Calculated properties

B1 CaS, +1.5% biaxial strain in the (001) plane
functional: DFT-PBE
lowest optical phonon at the zone centre (negative if imaginary): 191.5 cm⁻¹
mean electronic relative permittivity: 4.975
long-wavelength refractive index (mean over directions): 2.230
birefringence (extraordinary less ordinary index): 0.011

HgTe (P3221), +2% biaxial strain in the (0001) plane
functional: PET-OMat-S+D3(BJ) (machine-learned potential)
lowest optical phonon at the zone centre (negative if imaginary): 22.40 cm⁻¹

SnGeS2 (Pmn2_1)
functional: vdW-DF
lowest optical phonon at the zone centre (negative if imaginary): 28.31 cm⁻¹

HgZnSSe (R3m), at 4 GPa
functional: DFT-PBE
lowest optical phonon at the zone centre (negative if imaginary): 22.02 cm⁻¹

Li6O2ClBr (P4/mmm), +2% biaxial strain in the (001) plane
functional: MACE-MPA-0 (machine-learned potential)
lowest optical phonon at the zone centre (negative if imaginary): 85.86 cm⁻¹

AgAuRe2O8 (I-4)
functional: MACE-MPA-0+D3(BJ) (machine-learned potential)
remark: doubtful: it relaxed to a cell whose proportions differ from the given one's by over 8%
lowest optical phonon at the zone centre (negative if imaginary): 43.05 cm⁻¹

NbSiC2 (P-4m2)
functional: DFT-PBE
lowest optical phonon at the zone centre (negative if imaginary): 196.6 cm⁻¹

cassiterite (SnO2), +1.5% shear strain between [100] and [001]
functional: rigid-ion Morse (force field)
lowest optical phonon at the zone centre (negative if imaginary): 171.2 cm⁻¹